{"compound": "clean InP(110) slab", "system": "reaction Si2H6(g) → SiH3* + SiH3* (dissociative adsorption; SiH3 goes to the In atom and SiH3 to the P atom) at two top atoms that surface each other across a trough (bare In and bare P), 1.47 nm² supercell", "method": "HSE06-D3(BJ)//r2SCAN+rVV10", "remark": "its k-points omit Γ, so the gap may be too wide", "theoretical pre-reaction bandgap of the thin slab with surface states included [eV]": 2.37, "ε_HOMO of the starting slab relative to the vacuum level [eV]": -5.83, "vacuum-aligned lowest empty level of the slab before the surface reaction [eV]": -3.46, "theoretical thin-slab band gap including surface states at the transition state [eV]": 2.32, "theoretical electronic gap of the thin slab model with its surface states after reaction and before any product desorbs [eV]": 2.27}
{"compound": "one Fe atom on a free-standing pristine MoS2 monolayer with the trigonal prismatic 1H structure", "system": "as-landed position, N_sheet = 81 with PBC", "method": "HSE06+rVV10 on r2SCAN+rVV10 geometries", "energy of the highest occupied state referenced to the atom-side vacuum level [eV]": -5.18, "lowest unoccupied level relative to vacuum on the atom side [eV]": -4.03}
{"compound": "dipolar dissociation (DD) channel e⁻ + AlClBr → Br⁻ + [AlCl]⁺ + e⁻ (gas phase)", "method": "PBE0-D3(BJ)//ωB97X-D3(BJ)", "remark": "not checked against measurements", "minimum energy thermochemically required for the reaction at 0 K [eV]": 8.34}
{"compound": "Ni3B", "space_group": "Pnma", "method": "RPBE//rev-vdW-DF2", "remark": "not checked against measurements", "enthalpy of formation at 298 K (harmonic approximation) [eV per atom]": -0.257}
{"compound": "Si-N bond breaking by acid hydrolysis (H3O⁺ in water, Si3N4 cluster model SiH(OH)2-NHSiH3)", "system": "3 additional explicit H₂O, etchant at 1 mol L⁻¹, associative reaction path", "method": "DLPNO-CCSD(T)/CBS//B3LYP-D4 plus ωB97M-V/SMD solvation", "remark": "this method missed its lab check; the vibrations don't confirm a saddle; ωB97M-V's Si-N barriers are far below those from measured etch rates", "Gibbs free energy barrier at 25 °C (largest rise from the reactants or any preceding minimum) [kJ/mol]": 40.6, "log10 k (Eyring, per bond, k in s⁻¹, 25 °C, 1 M etchant)": 5.7}
{"compound": "gaseous Hf(NEtMe)2", "system": "name: bis(ethylmethylamido)hafnium", "method": "r2SCAN-D4//ωB97X-D3(BJ)", "remark": "not checked against measurements", "vertical ionization potential [eV]": 5.66, "IE_ad (rearranged cation structure) [eV]": 4.83}
{"compound": "the gas-phase reaction CoCl(CO)4 → CoCl(CO)3 + CO", "method": "a collision-limit estimate on CCSD(T)//PBE0-D3(BJ)", "remark": "not checked against measurements; a ground state's spin is unsure; a large T1 diagnostic; at the collision or kT/h limit", "upper-bound log10 k(p→∞) at 200 °C, with k in s⁻¹": 13.0, "upper-bound log10 k(p→∞) at 300 °C, with k in s⁻¹": 13.1, "upper-bound log10 k(p→∞) at 400 °C, with k in s⁻¹": 13.1}
{"compound": "CHC* on the Ni-terminated δ-Ni2Si(100) surface (axes b < a < c)", "method": "rev-vdW-DF2", "nearest surface Ni distance from adsorbate C [Å]": 1.83, "adsorbate C–C bond length [Å]": 1.28, "internal C-H bond length of the adsorbate [Å]": 1.08}
{"compound": "near-interfacial Si DB (three back bonds to C) with added H in a stack of SiO2 on (1-100)-face 4H-SiC", "system": "interface 1, depth 0.3 Å on the 4H-SiC side", "method": "DFT-HSE06", "remark": "one site in one model; a lower structure may be missing; this method missed its lab check", "binding energy (positive if bound) relative to interstitial H 2.9 Å into the 4H-SiC (Fermi level at the VBM of 4H-SiC) [eV]": 0.43, "binding energy (positive if bound) relative to interstitial H 2.9 Å into the 4H-SiC (Fermi level at mid-gap of 4H-SiC) [eV]": 3.56, "binding energy (positive if bound) relative to interstitial H 2.9 Å into the 4H-SiC (Fermi level at the CBM of 4H-SiC) [eV]": 2.48}
{"compound": "splitting of a free CH2FCH2F molecule into neutral CH2FCH2 and F fragments", "system": "parent molecule: 1,2-difluoroethane", "method": "B2GP-PLYP-D3(BJ)//ωB97X-D3(BJ)", "remark": "not checked against measurements", "0 K bond dissociation energy [eV]": 4.68}
{"compound": "alpha-quartz SiO2", "space_group": "P3221", "system": "interstitial Li, net spin 1 μB at charge 0 and 0 μB at charge -1", "method": "DFT-r2SCAN", "remark": "one charge is never the lowest (negative U); this method missed its lab check", "(0/−) CTL above the VBM [eV]": 5.26, "(0/−) CTL below the CBM [eV]": 1.35}
{"compound": "gaseous C6F5", "system": "name: pentafluorophenyl radical", "method": "binary-encounter-Bethe (BEB) theory on Hartree-Fock orbitals with an ωB97M-V threshold", "remark": "not checked against measurements; its ionization threshold is unsure", "electron collisional ionisation rate coefficient in a Maxwellian plasma with kT_e = 2 eV [m³/s]": 1.6e-16, "electron collisional ionisation rate coefficient in a Maxwellian plasma with kT_e = 3 eV [m³/s]": 1.3e-15, "electron collisional ionisation rate coefficient in a Maxwellian plasma with kT_e = 5 eV [m³/s]": 9.5e-15, "electron collisional ionisation rate coefficient in a Maxwellian plasma with kT_e = 10 eV [m³/s]": 5.9e-14}